Relaxed structures from a DFT study of interstitial Li at the threading edge (a-type) dislocation in AlN (P63mc)

They can include metastable forms and reference structures, such as a clean host or a free molecule. Learned potentials proposed many of the starting structures, and made any amorphous part.

The defect in the dipole's cell (Al340LiN340, charge -3), relaxed in r2SCAN:
681
Lattice="26.4386 0 -0.0002 1.6211 26.9622 -0.0001 0 0 9.9566" pbc="T T T"
Al 19.991 21.687 0.001
N 8.98 9.064 1.831
N 22.193 16.253 1.836
N 25.1 16.398 1.85
N 23.605 18.943 1.77
N 20.847 19.044 1.827
N 24.461 21.905 1.814
N 22.197 0.139 1.899
N 18.919 0.163 1.904
N 25.524 0.294 1.895
N 15.577 0.374 1.906
N 2.403 0.471 1.897
N 5.705 0.634 1.902
N 12.257 0.583 1.906
N 8.978 0.693 1.906
N 20.57 2.811 1.9
N 23.804 2.835 1.9
N 17.329 2.888 1.905
N 0.65 2.965 1.9
N 3.966 3.139 1.903
N 14.021 3.078 1.908
N 7.32 3.335 1.907
N 10.666 3.309 1.91
N 19.011 5.512 1.901
N 22.183 5.482 1.898
N 25.37 5.534 1.9
N 15.81 5.627 1.908
N 2.163 5.67 1.905
N 12.526 5.848 1.917
N 5.463 5.889 1.913
N 8.971 6.261 1.942
N 20.657 8.19 1.89
N 23.717 8.194 1.89
N 17.616 8.277 1.892
N 26.769 8.29 1.891
N 3.333 8.478 1.888
N 14.626 8.45 1.891
N 11.749 8.733 1.869
N 6.206 8.768 1.865
N 22.187 10.895 1.878
N 19.207 10.955 1.881
N 25.171 10.953 1.88
N 1.682 11.127 1.884
N 16.264 11.123 1.885
N 4.585 11.379 1.881
N 13.364 11.359 1.882
N 7.483 11.621 1.868
N 10.476 11.612 1.869
N 20.71 13.621 1.864
N 23.665 13.612 1.864
N 17.788 13.796 1.875
N 26.594 13.777 1.873
N 3.058 14.027 1.881
N 14.883 14.021 1.881
N 5.985 14.234 1.88
N 11.964 14.228 1.88
N 8.976 14.302 1.879
N 19.288 16.446 1.853
N 1.543 16.685 1.874
N 16.39 16.693 1.873
N 4.481 16.879 1.881
N 13.457 16.881 1.881
N 7.468 16.978 1.884
N 10.474 16.979 1.884
N 26.407 19.339 1.859
N 17.961 19.357 1.855
N 2.919 19.524 1.875
N 15.008 19.539 1.878
N 5.928 19.639 1.885
N 12.004 19.648 1.886
N 8.967 19.682 1.888
N 19.802 21.975 1.862
N 27.58 22.111 1.869
N 4.266 22.249 1.885
N 16.736 22.151 1.872
N 7.399 22.335 1.891
N 10.525 22.349 1.893
N 13.64 22.284 1.89
N 22.197 24.353 1.9
N 18.713 24.65 1.9
N 25.617 24.584 1.886
N 2.491 24.777 1.889
N 15.413 24.848 1.898
N 5.746 24.923 1.894
N 8.968 25 1.898
N 12.177 24.976 1.899
Al 22.149 18.016 2.445
Al 23.377 20.586 2.449
Al 23.977 23.639 2.447
Al 22.181 1.942 2.477
Al 18.939 1.965 2.479
Al 25.468 2.078 2.478
Al 15.642 2.154 2.485
Al 2.34 2.252 2.481
Al 5.672 2.43 2.482
Al 12.314 2.374 2.486
Al 8.991 2.498 2.484
Al 20.588 4.606 2.483
Al 23.781 4.63 2.482
Al 0.573 4.75 2.485
Al 17.39 4.682 2.486
Al 3.852 4.919 2.488
Al 14.134 4.861 2.492
Al 7.223 5.123 2.506
Al 10.791 5.087 2.516
Al 19.108 7.31 2.488
Al 22.185 7.279 2.486
Al 25.27 7.33 2.487
Al 16.056 7.421 2.492
Al 1.901 7.457 2.491
Al 4.901 7.647 2.494
Al 13.062 7.613 2.497
Al 7.718 7.946 2.502
Al 10.227 7.924 2.502
Al 20.679 9.988 2.483
Al 23.691 9.99 2.483
Al 17.688 10.078 2.486
Al 26.693 10.086 2.486
Al 3.213 10.273 2.487
Al 14.74 10.255 2.487
Al 6.114 10.538 2.486
Al 11.839 10.513 2.486
Al 8.978 10.76 2.485
Al 22.181 12.687 2.474
Al 25.163 12.743 2.478
Al 19.207 12.753 2.477
Al 1.669 12.923 2.482
Al 16.279 12.93 2.482
Al 4.579 13.167 2.485
Al 13.37 13.154 2.484
Al 7.496 13.371 2.489
Al 10.458 13.364 2.489
Al 20.692 15.413 2.462
Al 23.663 15.392 2.464
Al 17.789 15.606 2.473
Al 26.6 15.566 2.473
Al 3.06 15.822 2.48
Al 14.885 15.826 2.48
Al 5.997 16.009 2.487
Al 11.952 16.007 2.487
Al 8.976 16.073 2.489
Al 25.078 18.166 2.454
Al 19.355 18.265 2.455
Al 1.49 18.484 2.47
Al 16.458 18.504 2.469
Al 4.448 18.664 2.481
Al 13.494 18.672 2.482
Al 7.459 18.76 2.485
Al 10.486 18.762 2.486
Al 26.11 21.115 2.458
Al 18.251 21.152 2.451
Al 2.738 21.303 2.469
Al 15.176 21.324 2.476
Al 5.853 21.422 2.477
Al 12.078 21.434 2.481
Al 8.97 21.467 2.481
Al 20.304 23.599 2.474
Al 17.024 23.902 2.469
Al 27.324 23.875 2.46
Al 4.15 24.029 2.471
Al 7.374 24.121 2.477
Al 10.572 24.135 2.479
Al 13.776 24.063 2.476
Al 22.166 26.187 2.467
Al 18.823 26.401 2.482
Al 25.51 26.362 2.468
Al 2.4 26.552 2.473
Al 15.504 26.623 2.48
Al 5.705 26.71 2.476
Al 8.974 26.794 2.479
Al 12.223 26.766 2.48
Li 20.794 20.673 2.776
N 23.195 20.673 4.206
N 8.976 10.729 4.341
N 20.68 15.365 4.341
N 23.672 15.368 4.342
N 22.134 17.994 4.306
N 19.287 18.19 4.335
N 25.069 18.16 4.325
N 18.172 21.121 4.344
N 18.934 2 4.393
N 22.188 1.974 4.389
N 25.474 2.11 4.387
N 15.637 2.186 4.396
N 2.343 2.284 4.39
N 12.303 2.409 4.401
N 5.674 2.458 4.396
N 8.987 2.525 4.399
N 20.591 4.622 4.388
N 23.785 4.647 4.387
N 17.39 4.701 4.392
N 0.572 4.77 4.388
N 3.847 4.942 4.393
N 14.133 4.883 4.398
N 10.759 5.128 4.406
N 7.231 5.152 4.402
N 19.112 7.305 4.381
N 22.187 7.277 4.379
N 25.269 7.328 4.379
N 16.068 7.41 4.381
N 1.889 7.45 4.378
N 4.869 7.622 4.372
N 13.09 7.587 4.376
N 10.258 7.837 4.355
N 7.686 7.856 4.353
N 20.678 9.97 4.372
N 23.696 9.975 4.372
N 17.681 10.055 4.375
N 26.7 10.071 4.374
N 14.731 10.228 4.376
N 3.22 10.252 4.375
N 6.117 10.509 4.364
N 11.832 10.481 4.367
N 19.194 12.718 4.363
N 22.184 12.659 4.36
N 25.176 12.722 4.364
N 1.687 12.9 4.37
N 16.257 12.895 4.371
N 4.595 13.142 4.371
N 13.349 13.124 4.372
N 7.503 13.348 4.363
N 10.446 13.34 4.364
N 26.616 15.545 4.358
N 17.76 15.557 4.36
N 3.077 15.798 4.369
N 14.857 15.792 4.369
N 6.006 15.991 4.37
N 11.933 15.985 4.371
N 8.971 16.057 4.371
N 1.495 18.463 4.359
N 16.413 18.466 4.358
N 4.452 18.652 4.372
N 13.47 18.654 4.373
N 7.457 18.752 4.376
N 10.474 18.752 4.376
N 26.087 21.115 4.364
N 2.736 21.305 4.375
N 15.145 21.324 4.378
N 5.851 21.426 4.38
N 12.063 21.436 4.382
N 8.963 21.47 4.382
N 20.389 23.664 4.386
N 23.983 23.675 4.367
N 17.012 23.94 4.388
N 27.327 23.898 4.375
N 4.152 24.048 4.382
N 7.373 24.138 4.386
N 13.764 24.086 4.388
N 10.565 24.151 4.387
N 22.17 26.243 4.39
N 18.825 26.433 4.397
N 25.518 26.401 4.383
N 2.406 26.586 4.384
N 5.708 26.738 4.389
N 15.492 26.662 4.394
N 8.972 26.817 4.392
N 12.215 26.793 4.393
Al 5.448 5.896 4.948
Al 8.98 6.312 4.871
Al 22.162 16.291 4.947
Al 23.507 19.011 4.91
Al 17.988 19.346 4.945
Al 26.361 19.32 4.949
Al 24.337 21.868 4.923
Al 22.134 24.366 4.948
Al 22.183 0.148 4.958
Al 18.908 0.167 4.962
Al 25.512 0.311 4.962
Al 15.594 0.37 4.972
Al 2.397 0.492 4.967
Al 12.269 0.593 4.97
Al 5.705 0.651 4.968
Al 8.984 0.704 4.969
Al 20.566 2.817 4.967
Al 23.799 2.848 4.965
Al 17.329 2.898 4.968
Al 0.643 2.984 4.966
Al 14.03 3.089 4.97
Al 3.961 3.16 4.967
Al 10.672 3.328 4.964
Al 7.322 3.355 4.962
Al 19.015 5.517 4.969
Al 22.181 5.488 4.969
Al 25.363 5.544 4.967
Al 15.823 5.632 4.967
Al 2.149 5.681 4.965
Al 12.544 5.851 4.953
Al 20.657 8.191 4.972
Al 23.713 8.196 4.971
Al 17.621 8.272 4.974
Al 26.763 8.288 4.972
Al 14.636 8.438 4.976
Al 3.324 8.466 4.974
Al 6.209 8.733 4.966
Al 11.748 8.7 4.968
Al 8.979 9.005 4.954
Al 22.184 10.895 4.97
Al 19.202 10.951 4.971
Al 25.17 10.952 4.971
Al 1.685 11.117 4.973
Al 16.26 11.113 4.973
Al 13.358 11.341 4.973
Al 4.594 11.361 4.973
Al 7.493 11.595 4.973
Al 10.467 11.586 4.973
Al 20.702 13.626 4.964
Al 23.658 13.621 4.964
Al 17.782 13.793 4.967
Al 26.594 13.774 4.968
Al 3.067 14.011 4.971
Al 14.877 14.009 4.97
Al 5.996 14.218 4.975
Al 11.957 14.213 4.974
Al 8.978 14.29 4.975
Al 25.076 16.412 4.955
Al 19.29 16.462 4.959
Al 1.537 16.672 4.963
Al 16.398 16.687 4.962
Al 4.483 16.866 4.973
Al 13.461 16.87 4.972
Al 7.472 16.97 4.976
Al 10.477 16.971 4.976
Al 20.788 19.203 4.97
Al 2.896 19.511 4.968
Al 15.03 19.53 4.97
Al 5.921 19.633 4.974
Al 12.015 19.642 4.976
Al 8.97 19.678 4.976
Al 19.959 21.721 5.015
Al 16.788 22.134 4.977
Al 27.537 22.106 4.963
Al 4.25 22.253 4.969
Al 7.397 22.339 4.972
Al 13.663 22.282 4.974
Al 10.535 22.351 4.974
Al 18.772 24.585 4.982
Al 25.583 24.591 4.951
Al 2.473 24.792 4.962
Al 15.442 24.848 4.97
Al 5.741 24.937 4.968
Al 8.973 25.01 4.97
Al 12.192 24.982 4.971
N 11.749 8.733 6.847
N 6.205 8.768 6.843
N 8.98 9.064 6.81
N 7.482 11.621 6.846
N 10.476 11.612 6.847
N 20.71 13.623 6.842
N 23.666 13.613 6.842
N 22.193 16.246 6.81
N 25.092 16.412 6.83
N 19.301 16.467 6.837
N 23.58 18.991 6.765
N 20.89 19.107 6.817
N 26.396 19.334 6.833
N 17.975 19.359 6.828
N 24.299 21.858 6.821
N 19.837 21.986 6.826
N 22.195 0.139 6.877
N 18.918 0.168 6.882
N 25.52 0.288 6.874
N 15.577 0.376 6.885
N 2.4 0.467 6.876
N 5.704 0.633 6.88
N 12.258 0.582 6.884
N 8.978 0.692 6.884
N 20.57 2.811 6.878
N 23.804 2.834 6.878
N 17.328 2.89 6.884
N 0.648 2.963 6.878
N 3.965 3.137 6.881
N 14.021 3.079 6.886
N 7.32 3.334 6.886
N 10.666 3.308 6.888
N 19.011 5.513 6.879
N 22.183 5.482 6.876
N 25.37 5.534 6.878
N 15.81 5.628 6.886
N 2.163 5.669 6.883
N 12.526 5.848 6.896
N 5.463 5.889 6.892
N 8.971 6.261 6.92
N 20.657 8.191 6.868
N 23.717 8.194 6.868
N 17.616 8.277 6.871
N 26.769 8.29 6.869
N 3.333 8.478 6.867
N 14.626 8.451 6.87
N 22.187 10.895 6.857
N 19.207 10.956 6.859
N 25.171 10.954 6.859
N 1.681 11.129 6.862
N 16.266 11.126 6.863
N 4.585 11.38 6.859
N 13.365 11.36 6.86
N 17.791 13.803 6.854
N 26.592 13.782 6.852
N 3.057 14.027 6.86
N 14.883 14.023 6.859
N 5.984 14.235 6.858
N 11.964 14.228 6.858
N 8.976 14.302 6.857
N 1.541 16.686 6.852
N 16.394 16.696 6.85
N 4.48 16.879 6.859
N 13.459 16.881 6.859
N 7.468 16.979 6.862
N 10.475 16.979 6.862
N 2.91 19.522 6.854
N 15.016 19.536 6.857
N 5.924 19.638 6.863
N 12.007 19.648 6.865
N 8.967 19.682 6.866
N 16.764 22.139 6.863
N 27.528 22.095 6.856
N 4.251 22.245 6.865
N 7.395 22.334 6.87
N 10.526 22.348 6.872
N 13.648 22.282 6.87
N 22.186 24.364 6.877
N 25.601 24.567 6.864
N 18.718 24.653 6.886
N 2.482 24.769 6.868
N 15.417 24.844 6.877
N 5.743 24.921 6.873
N 8.967 24.999 6.877
N 12.179 24.974 6.878
Al 20.692 15.414 7.442
Al 23.664 15.393 7.444
Al 22.15 18.006 7.413
Al 25.049 18.193 7.429
Al 19.393 18.313 7.438
Al 1.477 18.486 7.449
Al 18.335 21.138 7.439
Al 26.004 21.094 7.424
Al 2.709 21.3 7.445
Al 23.946 23.624 7.426
Al 17.034 23.894 7.447
Al 27.309 23.864 7.44
Al 4.145 24.025 7.449
Al 22.162 26.191 7.447
Al 25.504 26.352 7.445
Al 22.182 1.942 7.455
Al 18.938 1.967 7.458
Al 25.466 2.075 7.456
Al 15.641 2.155 7.464
Al 2.338 2.25 7.459
Al 5.671 2.429 7.46
Al 12.315 2.373 7.464
Al 8.991 2.498 7.463
Al 20.588 4.606 7.461
Al 23.782 4.63 7.461
Al 0.573 4.749 7.463
Al 17.389 4.683 7.464
Al 3.851 4.918 7.466
Al 14.134 4.861 7.47
Al 7.223 5.122 7.484
Al 10.791 5.086 7.495
Al 19.108 7.31 7.466
Al 22.185 7.279 7.464
Al 25.27 7.33 7.465
Al 16.057 7.422 7.47
Al 1.901 7.457 7.47
Al 4.901 7.647 7.472
Al 13.062 7.614 7.475
Al 7.718 7.946 7.48
Al 10.227 7.924 7.48
Al 20.679 9.989 7.461
Al 23.691 9.991 7.461
Al 17.688 10.079 7.464
Al 26.693 10.087 7.464
Al 3.213 10.274 7.466
Al 14.741 10.256 7.466
Al 6.113 10.538 7.464
Al 11.84 10.513 7.464
Al 8.978 10.76 7.463
Al 22.181 12.688 7.453
Al 25.163 12.744 7.456
Al 19.208 12.755 7.456
Al 1.667 12.926 7.46
Al 16.282 12.934 7.46
Al 4.578 13.167 7.463
Al 13.371 13.155 7.463
Al 7.496 13.371 7.467
Al 10.458 13.365 7.467
Al 17.798 15.62 7.451
Al 26.594 15.575 7.45
Al 3.058 15.823 7.459
Al 14.889 15.828 7.458
Al 5.996 16.009 7.465
Al 11.953 16.007 7.465
Al 8.976 16.074 7.467
Al 16.474 18.507 7.45
Al 4.442 18.665 7.459
Al 13.5 18.672 7.46
Al 7.458 18.76 7.463
Al 10.487 18.762 7.464
Al 23.001 20.592 7.472
Al 15.194 21.322 7.453
Al 5.845 21.422 7.455
Al 12.083 21.433 7.459
Al 8.969 21.467 7.459
Al 20.326 23.586 7.46
Al 7.372 24.12 7.455
Al 10.572 24.134 7.457
Al 13.779 24.061 7.454
Al 18.824 26.403 7.462
Al 2.397 26.547 7.451
Al 15.506 26.62 7.458
Al 5.703 26.708 7.455
Al 8.974 26.793 7.457
Al 12.224 26.764 7.458
N 10.258 7.837 9.333
N 7.686 7.856 9.331
N 23.696 9.975 9.35
N 6.117 10.508 9.343
N 11.832 10.481 9.345
N 8.976 10.729 9.319
N 19.195 12.719 9.342
N 22.184 12.659 9.338
N 25.176 12.722 9.342
N 1.688 12.899 9.348
N 16.258 12.896 9.349
N 4.595 13.142 9.349
N 7.503 13.348 9.341
N 10.446 13.34 9.342
N 20.683 15.365 9.321
N 23.671 15.368 9.322
N 26.619 15.543 9.335
N 17.763 15.561 9.337
N 3.078 15.798 9.347
N 14.86 15.794 9.348
N 6.007 15.991 9.349
N 11.934 15.985 9.349
N 8.972 16.057 9.349
N 22.135 17.993 9.277
N 19.302 18.199 9.306
N 25.08 18.154 9.299
N 1.497 18.463 9.339
N 16.423 18.471 9.339
N 4.454 18.652 9.35
N 23.193 20.67 9.26
N 18.185 21.129 9.326
N 26.097 21.112 9.326
N 2.74 21.304 9.349
N 23.986 23.678 9.348
N 18.935 2 9.372
N 22.188 1.974 9.368
N 25.474 2.11 9.365
N 15.637 2.186 9.375
N 2.343 2.284 9.368
N 12.303 2.409 9.379
N 5.674 2.458 9.375
N 8.987 2.525 9.377
N 20.591 4.622 9.366
N 23.785 4.647 9.365
N 17.39 4.701 9.37
N 0.573 4.77 9.366
N 3.847 4.942 9.372
N 14.133 4.883 9.377
N 10.759 5.128 9.384
N 7.231 5.152 9.38
N 19.112 7.305 9.359
N 22.187 7.277 9.358
N 25.269 7.328 9.357
N 16.068 7.41 9.359
N 1.889 7.45 9.356
N 4.869 7.622 9.35
N 13.09 7.587 9.354
N 20.678 9.97 9.35
N 17.681 10.055 9.353
N 26.7 10.07 9.352
N 14.731 10.229 9.355
N 3.22 10.252 9.352
N 13.35 13.125 9.35
N 13.473 18.654 9.351
N 7.458 18.752 9.354
N 10.476 18.752 9.355
N 15.146 21.323 9.354
N 5.852 21.426 9.357
N 12.064 21.436 9.36
N 8.964 21.47 9.36
N 20.394 23.652 9.377
N 17.012 23.943 9.365
N 27.327 23.9 9.355
N 4.153 24.049 9.36
N 7.373 24.138 9.364
N 13.764 24.086 9.366
N 10.565 24.151 9.366
N 22.17 26.241 9.371
N 18.826 26.434 9.376
N 25.519 26.402 9.359
N 2.406 26.586 9.361
N 5.708 26.738 9.367
N 15.493 26.662 9.372
N 8.973 26.817 9.37
N 12.215 26.793 9.371
Al 8.98 6.312 9.849
Al 22.184 0.148 9.935
Al 18.909 0.166 9.941
Al 25.512 0.312 9.939
Al 15.594 0.37 9.949
Al 2.397 0.493 9.944
Al 12.269 0.593 9.948
Al 5.706 0.651 9.946
Al 8.985 0.704 9.947
Al 20.566 2.817 9.945
Al 23.799 2.848 9.943
Al 17.329 2.897 9.947
Al 0.643 2.984 9.944
Al 14.03 3.089 9.948
Al 3.962 3.161 9.945
Al 10.672 3.328 9.942
Al 7.322 3.355 9.94
Al 19.015 5.517 9.947
Al 22.181 5.488 9.947
Al 25.363 5.544 9.945
Al 15.823 5.632 9.946
Al 2.149 5.681 9.943
Al 5.448 5.896 9.926
Al 12.544 5.851 9.931
Al 20.657 8.191 9.95
Al 23.713 8.196 9.949
Al 6.209 8.733 9.945
Al 11.748 8.7 9.947
Al 8.979 9.005 9.932
Al 22.184 10.895 9.948
Al 19.202 10.951 9.949
Al 25.17 10.951 9.949
Al 20.702 13.626 9.942
Al 23.658 13.621 9.942
Al 17.783 13.795 9.944
Al 26.595 13.773 9.945
Al 3.067 14.011 9.949
Al 14.878 14.01 9.948
Al 22.161 16.296 9.928
Al 25.08 16.408 9.929
Al 19.294 16.471 9.927
Al 1.537 16.672 9.94
Al 16.402 16.69 9.939
Al 23.518 18.999 9.871
Al 20.804 19.251 9.915
Al 26.363 19.323 9.921
Al 18.007 19.353 9.923
Al 2.899 19.513 9.944
Al 15.034 19.53 9.946
Al 24.373 21.865 9.867
Al 16.788 22.136 9.937
Al 27.544 22.105 9.925
Al 4.252 22.253 9.944
Al 7.398 22.339 9.95
Al 22.14 24.358 9.928
Al 18.772 24.583 9.949
Al 25.585 24.595 9.929
Al 2.474 24.793 9.94
Al 15.442 24.849 9.947
Al 5.742 24.938 9.946
Al 8.973 25.01 9.948
Al 12.192 24.982 9.949
Al 17.621 8.272 9.952
Al 26.763 8.288 9.951
Al 14.636 8.438 9.954
Al 3.324 8.466 9.953
Al 1.686 11.117 9.951
Al 16.261 11.114 9.951
Al 13.358 11.341 9.952
Al 4.594 11.361 9.951
Al 7.494 11.595 9.951
Al 10.467 11.586 9.951
Al 5.996 14.218 9.953
Al 11.957 14.213 9.952
Al 8.979 14.29 9.953
Al 4.483 16.866 9.95
Al 13.462 16.871 9.95
Al 7.472 16.97 9.954
Al 10.478 16.971 9.954
Al 5.922 19.633 9.952
Al 12.017 19.642 9.953
Al 8.971 19.678 9.954
Al 13.663 22.281 9.95
Al 10.535 22.351 9.951
